Computed values

formula & theory & net Bader charge on the adsorbate [e] & work function change on adsorption (one adsorbate per 1.58 nm²) [eV] & highest harmonic wavenumber of the adsorbate [cm-1] \\
\hline
CH$_3$O/RhSi(011) (MnP-type, Si-terminated, axes b < a < c) & rev-vdW-DF2 & -0.80 & -0.06 & 3018 \\